Simulation summary

ωB97M-V/SMD//B3LYP-D4 run on fourth intermediate in the aqueous cleavage of the Si-N bond of Si(NH2)3-N(SiH3)2 (a cluster model of silicon nitride) by HF with H3PO4, 3 further explicit waters, etchant at 1 mol/L, its parts already together, associative path; at this point: adduct finished: Si-N Wiberg bond order (bond to the leaving group) = 0.46, intrinsic atomic orbital charge on the central Si = 1.77 e, intrinsic atomic orbital charge on the leaving N = -1.10 e
PBEsol + a Boltzmann size-effect model run on Ti2AlC MAX phase [P63/mmc], averaged over orientations, single crystal with fully diffuse surfaces (remark: not checked against measurements; its bulk resistivity comes from a calculation that missed its lab check) finished: square-wire resistivity at 295 K (5 nm wide) = 75.0 μΩ cm, square-wire resistivity at 295 K (10 nm wide) = 45.4 μΩ cm, square-wire resistivity at 295 K (20 nm wide) = 30.4 μΩ cm, square-wire resistivity at 295 K (50 nm wide) = 21.6 μΩ cm